Calculated properties

At the HSE06 at r2SCAN's lattice level, Va_O–C_O in HfZrO4 (HZO) (Pc) (polar orthorhombic phase, Hf and Zr in alternate (001) planes, charge +2, at a 3-fold site of O, C1 symmetry) shows a bond length r(C–O) in the defect centre of 1.541 Å.

At the RPBE//rev-vdW-DF2 level, cyclo[CH(SiI3)CHCHCHCH] adsorbed on Mo/Si-terminated tetragonal MoSi2(110) (remark: the same calculation in rev-vdW-DF2 missed its lab check on binding energies; some starts fell apart, so it may be short-lived) shows a harmonic Gibbs free energy of adsorption at 10 Pa and 200 °C of 0.29 eV, a harmonic Gibbs free energy of adsorption at 10 Pa and 300 °C of 0.58 eV and a harmonic Gibbs free energy of adsorption at 10 Pa and 400 °C of 0.87 eV.